The etch step (*O)2SiF2 + Cl(g) → (*O)SiClF2 + *O• (Cl• breaking the Si-O back bond, from the Si side) on α-quartz SiO2(0001) carrying 9.7 F per nm² (1.44 nm² cell) was studied in transition-state theory on HSE06-D3(BJ)//r²SCAN+rVV10 with a CCSD(T) cluster correction (remark: this method missed its lab check on barriers; semilocal DFT tends to lower or remove radicals' barriers), where its base-10 logarithm of the forward rate constant in s⁻¹ at 25 °C, with the adsorbed state as the initial state equals -21.5.